Calculated properties

r2SCAN gives orthorhombic HfAlGe in Cmcm, No. 63 a single-crystal elastic constant C44 of 58.9 GPa, a single-crystal elastic constant C55 of 135 GPa and a single-crystal elastic constant C66 of 79.7 GPa.

r2SCAN predicts that rhombohedral CdPdF6 in R-3, No. 148 has a mean Bader atomic volume of cadmium of 14.2 Å^3, a mean Bader atomic volume of palladium of 10.3 Å^3 and a mean Bader atomic volume of fluorine of 13.9 Å^3.